* amorphous SiO2 with 4.1 Si-CH3 per nm², etch step (*O)2Si(CH3)2 + HCl(g) → (*O)SiCl(CH3)2 + *OH (HCl breaking the Si-O back bond), at the Si that starts bonded to O at 1.64, O at 1.65, C at 1.84 and C at 1.85 Å, whose 1.65 Å bond breaks, 1.45 nm² cell: r²SCAN+rVV10 (remark: may include the release of crowding strain; one patch of a glass that a learned potential made; one site of one small amorphous model) shift in the cell's outward dipole moment in the adsorbed-product state, referenced to the surface before the step -0.08 e Å